Calculated properties

Ta-Co compound TaCo5 (Cmmm), (100) surface plane, 7.1-Å-thick slab / r²SCAN / mean distance to the nearest neighbour: 2.451 Å / distance between the film's outermost nuclei: 5.620 Å / shortest distance between two atoms: 2.390 Å
Hf-Zr-Mn compound Hf6Zr2Mn (P-62m), neutral hafnium on the zirconium site, 27-site supercell, all Δμ = 0 relative to the elemental phases / LDA (remark: doubtful: it includes the strain energy of another functional's geometry) / defect formation energy: 0.0 eV
Fe-Ni compound Fe3Ni5 (Cmmm), substitutional zinc on the nickel site (site 2 of 3), site fraction 1/20 / SevenNet-0 (machine-learned potential) / substitution energy: 0.0 eV
TaV2Ga (P4/mmm) / r2SCAN+SOC / density of states within about 0.4 eV of the Fermi level: 0.801 states/eV per atom
Rb-Li-Ac-Bi compound RbLi2AcBi2 (P-3m1), (11-20) surface plane, 4.9-Å-thick slab / PBEsol / electron affinity: 2.6 eV
U2N2Te (I4/mmm), substitutional oxygen on the nitrogen site, site fraction 1/10 / HSE06 (remark: doubtful: it includes the strain energy of another functional's geometry) / substitution energy: -2.5 eV
BaFe2C2 (barium iron carbide) (I4/mmm), substitutional aluminum on the iron site, site fraction 1/10 / PBEsol / density of states within about 0.4 eV of the Fermi level: 0.614 states/eV per atom
Ba-Pt compound BaPt3 (R-3m), substitutional strontium on the barium site, site fraction 1/8 / r²SCAN / lattice constant a: 4.571 Å / lattice constant c: 16.20 Å / mean distance from the doped site to its 2 nearest neighbours: 2.889 Å / change in volume per atom: -0.762 %
Sc5S6 (scandium sulfide) (C2/m), (010) surface plane, 10.9-Å-thick slab / r²SCAN / surface energy: 1.6 J/m²
Ta3Mo (Pmma), neutral Ta vacancy (site 1 of 3), 32-atom cell / r²SCAN (remark: doubtful: a label or description may not fit the structure that was computed) / mean outward shift of the defect site's first shell of neighbours: -0.031 Å
Cs2TlCl5 (cesium thallium chloride) (I4mm), (100) surface plane, 11.6-Å-thick slab / HISS+SOC / ionization potential: 8.4 eV
La2SnI2 (lanthanum tin iodide) (R-3m), substitutional bismuth on the lanthanum site, site fraction 1/14 / HSE06+D3(BJ) / theoretical widest gap near the Fermi level: 0.694 eV / theoretical gap between filled and empty levels: 0.694 eV